Calculated properties

Compound	Functional	Remark	Thermochemical threshold energy at 0 K [eV]
gas-phase dissociative ionization e⁻ + PdCp(NH2) → PdCp + NH2⁺ + 2 e⁻	PBE0-D3(BJ)//ωB97X-D3(BJ)	not checked against measurements; a structure keeps a stray imaginary mode	13.33